At the DD-r²SCAN level, the Ni_{Hf} defect in hafnon (HfSiO4) (net spin moment: 3 μB for charge +1, 2 μB for charge 0) shows a (0/+1) donor level above the valence band of 1.39 eV and a (0/+1) donor level below the conduction band of 7.19 eV. According to r²SCAN with HSE06 band edges, the Mg_{i} defect in orthorhombic SrBi2Ta2O9 (Cmc21, No. 36) (remark: a lower state may be missing; the host's gap is unsure; the carriers probably lie mostly on the host's atoms) has a (0/+2) transition level above the valence band of 3.70 eV and a (0/+2) transition level below the conduction band of 0.07 eV. According to DD-r²SCAN, the Ta_{Hf} defect in HfZrO4 (hafnium zirconium oxide) (Pc, No. 7) (net spin moment: 2 μB for charge -1, 1 μB for charge -2) (remark: one charge is never the lowest (negative U)) has a (-2/-1) double acceptor level above the valence band of 5.75 eV and a (-2/-1) double acceptor level below the conduction band of 0.58 eV. According to r²SCAN+rVV10, indium adatom on free-standing single-layer 1T-ZrS2 (remark: such values missed their lab check) has a (+1/+2) double donor level above the valence band of -0.44 eV, a (+1/+2) double donor level below the conduction band of 1.97 eV and a defect level ε(+2/+1) with respect to the vacuum level of -7.24 eV. At the HISS level, the Cr_{Ge} defect in argutite (GeO2) (net spin moment: 1 μB for charge +1, 2 μB for charge 0) (remark: this method missed its lab check) shows a (0/+1) donor level above the valence band of 0.20 eV and a (0/+1) donor level below the conduction band of 4.84 eV. According to DD-RSH-CAM, the Ba_{Al} defect in GaAl3P4 (gallium aluminum phosphide) (P-43m, No. 215) (ordered alloy) (remark: a lower state may be missing; this method missed its lab check) has a (+1/+2) double donor level above the valence band of 0.36 eV, a (+1/+2) double donor level below the conduction band of 2.10 eV, a (0/+1) donor level above the valence band of 0.64 eV, a (0/+1) donor level below the conduction band of 1.82 eV, a (-1/0) acceptor level above the valence band of 1.18 eV and a (-1/0) acceptor level below the conduction band of 1.28 eV. According to HSE, Hf on Y's site in cubic Y2O3 (Ia-3) (on the Y site with 6 O neighbours at a mean 2.28 Å, net spin 1 μB at charge 0 and 0 μB at charge -1, in a metastable form at charge -1) (remark: the host itself traps this carrier about as well) has a (-1/0) acceptor level above the valence band of 5.60 eV and a (-1/0) acceptor level below the conduction band of 0.06 eV. At the DD-PBE0 on r²SCAN geometries level, an extra Co atom in amorphous sp²-bonded BN (mean over cells' lowest sites) (remark: not checked against measurements; the glass is a bond-switching model; the guest binds to a flaw of the glass in some cells; charge or spin leaves the guest in some cells) shows a (-1/+1) transition level above the valence band of 2.05 eV. At the r²SCAN with HSE06 band edges level, Cd on Si's site in ZrSiO4 (I41/amd) (remark: the host's gap may be too narrow) shows a (-2/-1) double acceptor level above the valence band of 2.17 eV and a (-2/-1) double acceptor level below the conduction band of 4.28 eV. At the r²SCAN level, Ge on Si's site next to a vacancy of O in α-quartz SiO2 (P3221) (net spin 0 μB at charge 0 and 1 μB at charge -1) (remark: the same atoms are lower as another defect; this method missed its lab check) shows a (-1/0) acceptor level above the valence band of 5.91 eV and a (-1/0) acceptor level below the conduction band of 0.70 eV. At the DD-r²SCAN level, the Be_{C}-O_{C} associate in C (Fd-3m, No. 227) (net spin moment: 0 μB for charge 0, 1 μB for charge -1) shows a (-1/0) acceptor level above the valence band of 2.23 eV and a (-1/0) acceptor level below the conduction band of 3.35 eV. According to DD-RSH-CAM, the F_{Se} defect in Zn4SeS3 (P-43m, No. 215) (ordered alloy) (remark: this method missed its lab check) has a (-1/+1) transition level above the valence band of 2.83 eV and a (-1/+1) transition level below the conduction band of 0.88 eV. According to r²SCAN, an excess Sr atom in non-crystalline Si2N2O (most stable site in each amorphous cell, cell-averaged) (remark: not checked against measurements; a learned potential made the glass; the guest binds to a flaw of the glass in some cells) has a (0/+2) transition level above the valence band of 1.70 eV. At the HSE level, the Cl_{C}-V_{Si} associate in 4H-SiC (C_h–Si_k site pair, total magnetization 2 μ_B (q = +1) and 1 μ_B (q = 0)) (remark: the spin is unsure) shows a (0/+1) donor level above the valence band of 1.49 eV and a (0/+1) donor level below the conduction band of 1.65 eV. According to DD-r²SCAN, the B_{Al}-V_{N} associate in AlN (aluminum nitride) (net spin moment: 0 μB for charge +3, 1 μB for charge +2) has a (+2/+3) triple donor level above the valence band of 1.80 eV and a (+2/+3) triple donor level below the conduction band of 4.85 eV. At the r²SCAN level, the Nb_{Hf}-H_{i} associate in monoclinic HfO2 (M_tot = 1 μ_B at q = +1, M_tot = 0 μ_B at q = 0, metastable state at q = +1) (remark: this method missed its lab check) shows a (0/+1) donor level above the valence band of 2.54 eV and a (0/+1) donor level below the conduction band of 2.04 eV. According to DD-RSH-CAM, the B_{Te} defect in Mg3CdTe4 (magnesium cadmium telluride) (P-43m, No. 215) (ordered alloy) (remark: spin-orbit coupling matters here, and is left out) has a (-2/-1) double acceptor level above the valence band of 2.66 eV and a (-2/-1) double acceptor level below the conduction band of 0.69 eV. According to G0W0 from r²SCAN + r²SCAN relaxation energies, the Cu_{i} defect in InAl3As4 (indium aluminum arsenide) (P-43m, No. 215) (ordered alloy) (remark: a lower state may be missing; less sure for a partly filled d or f shell; a charge may not be stable; not converged with the cell's size; not checked against measurements) has a (0/+1) donor level above the valence band of 2.10 eV and a (-1/0) acceptor level above the valence band of 2.17 eV. At the r²SCAN with HSE06 band edges level, copper substituting for dysprosium in bixbyite Dy2O3 (substitutional site 8a, coordination number 6 with O ligands, mean bond length at the site 2.28 Å) (remark: less sure for a partly filled d or f shell; the host's gap may be too narrow; this method missed its lab check) shows a (0/+1) donor level above the valence band of 0.92 eV, a (0/+1) donor level below the conduction band of 4.54 eV, a (-1/0) acceptor level above the valence band of 2.18 eV, a (-1/0) acceptor level below the conduction band of 3.27 eV, a (-2/-1) double acceptor level above the valence band of 3.27 eV and a (-2/-1) double acceptor level below the conduction band of 2.19 eV. According to HSE, the Co_{Zr} defect in Pb2ZrTiO6 (lead zirconium titanium oxide) (R3m, No. 160) (remark: less sure for a partly filled d or f shell; the host's gap is unsure; this method missed its lab check) has a (-2/-1) double acceptor level above the valence band of 1.29 eV and a (-2/-1) double acceptor level below the conduction band of 2.63 eV. At the DD-r²SCAN level, the Zn_{Ga}-V_{N} associate in GaN (gallium nitride) (net spin moment: 0 μB for charge +2, 1 μB for charge +1) (remark: one charge is never the lowest (negative U)) shows a (+1/+2) double donor level above the valence band of 1.19 eV and a (+1/+2) double donor level below the conduction band of 2.50 eV. At the r²SCAN+rVV10 on r²SCAN geometries level, an extra Pd atom in amorphous Si3N4 (mean over cells' lowest sites) (remark: not checked against measurements; a learned potential made the glass; the guest binds to a flaw of the glass in some cells) shows a (+1/+2) double donor level above the valence band of 0.36 eV and a (0/+1) donor level above the valence band of 0.71 eV. At the HSE level, the Pt_{Zr} defect in monoclinic ZrO2 (M_tot = 1 μ_B at q = -3, M_tot = 0 μ_B at q = -4, metastable state at q = -3) (remark: it has rearranged away from the named sites; one charge is never the lowest (negative U)) shows a (-4/-3) transition level above the valence band of 3.60 eV and a (-4/-3) transition level below the conduction band of 1.69 eV. At the DD-RSH-CAM level, the Sn_{Ba} defect in rhombohedral BaTiO3 shows a (0/+2) transition level above the valence band of 2.44 eV and a (0/+2) transition level below the conduction band of 2.75 eV. According to DD-PBE0 on r²SCAN geometries, an excess Ru atom in non-crystalline TiSi2O6 (most stable site in each amorphous cell, cell-averaged) (remark: not checked against measurements; a learned potential made the glass; charge or spin leaves the guest in some cells) has a (+1/+2) double donor level above the valence band of 3.88 eV and a (0/+1) donor level above the valence band of 5.17 eV. According to r²SCAN, the V_{B} defect in zinc-blende BN (net spin moment: 3 μB for charge 0, 2 μB for charge -1) (remark: this method missed its lab check) has a (-1/0) acceptor level above the valence band of 1.66 eV and a (-1/0) acceptor level below the conduction band of 3.33 eV. According to r²SCAN+rVV10+SOC, a nearest-neighbor C_S–C_S pair on opposite sides of a free-standing 2H-MoS2 monolayer (remark: such values missed their lab check) has a (0/+1) donor level above the valence band of -0.26 eV, a (0/+1) donor level below the conduction band of 1.99 eV, a defect level ε(+1/0) with respect to the vacuum level of -6.38 eV, a (-1/0) acceptor level above the valence band of 0.89 eV, a (-1/0) acceptor level below the conduction band of 0.84 eV and a defect level ε(0/-1) with respect to the vacuum level of -5.23 eV. At the DD-RSH-CAM level, Ag on Ga's site in GaAl7N8 (Cm) (an ordered alloy) (remark: less sure for a partly filled d or f shell) shows a (+1/+4) transition level above the valence band of 0.31 eV, a (+1/+4) transition level below the conduction band of 5.67 eV, a (0/+1) donor level above the valence band of 1.58 eV, a (0/+1) donor level below the conduction band of 4.41 eV, a (-1/0) acceptor level above the valence band of 2.30 eV and a (-1/0) acceptor level below the conduction band of 3.69 eV. According to DD-RSH-CAM, the F_{Te} defect in BiSbTe3 (P2/m, No. 10) (ordered alloy, 1e site, first shell of 2 Sb and 4 Bi atoms, mean neighbour distance 3.23 Å) (remark: an unsure finite-size correction; spin-orbit coupling matters here, and is left out; a charge may not be stable; this method missed its lab check) has a (-1/+1) transition level above the valence band of 0.38 eV and a (-1/+1) transition level below the conduction band of 0.09 eV. According to DD-r²SCAN, the Y_{Al}-Y_{Al} associate in alpha-Al2O3 (R-3c, No. 167) (most favourable atomic arrangement for each defect charge) (remark: not checked against measurements) has a (-1/0) acceptor level above the valence band of 9.15 eV, a pressure coefficient of ε(0/-1) − EV of 21 meV/GPa and a pressure coefficient of the depth of the (0/-1) charge transition level below the conduction band edge of 29 meV/GPa. At the r²SCAN with HSE06 band edges level, interstitial Ta in Si2CN4 (Aea2) (remark: a lower state may be missing; spin-orbit coupling matters here, and is left out; less sure for a partly filled d or f shell; an unsure finite-size correction; the carriers may be the host's own; a charge may not be stable; the host's gap may be too narrow) shows a (-3/-1) transition level above the valence band of 5.23 eV and a (-3/-1) transition level below the conduction band of 0.54 eV. According to r²SCAN+rVV10 with HSE06 band edges, interstitial Ta in stibnite Sb2S3 (Pnma) (remark: a lower state may be missing; spin-orbit coupling matters here, and is left out; less sure for a partly filled d or f shell) has a (+1/+3) transition level above the valence band of 1.10 eV, a (+1/+3) transition level below the conduction band of 0.73 eV, a (-1/+1) transition level above the valence band of 1.31 eV, a (-1/+1) transition level below the conduction band of 0.52 eV, a (-3/-1) transition level above the valence band of 1.47 eV and a (-3/-1) transition level below the conduction band of 0.35 eV.